DFT results

OH-terminated amorphous SiO2 (4.1 OH nm⁻²), band of the Si-O stretch of OH bonded to Si (2 modes per cell) at the reacting site after the step O-H* + Si(nPr)(OMe)3 → O-Si(nPr)(OMe)2* + MeOH, 1.5 nm² cell / r2SCAN+rVV10 (remark: one small patch, and a learned potential made the glass; the product may have lower forms; less sure, as it couples to atoms that were held) / contribution of the assigned motion to the band 73 %